Crystal  Case  Functional  Remark  Oxygen-17 quadrupolar coupling C_Q [MHz]
amorphous InGaZnO4 of low density (5.24 g/cm³)  O atom (bonded to 1 In, 1 Ga and 1 Zn; 3.39 Å from the defect) at an O vacancy (charge 0; the missing O was bonded to 2 In, 1 Ga and 1 Zn; nearest metals Ga at 1.6 Å, Zn at 1.7 Å, In at 2.5 Å, In at 3.2 Å and Ga at 3.8 Å)  HSE06 on r2SCAN geometries  such values missed their lab check; a learned potential made the glass  5.43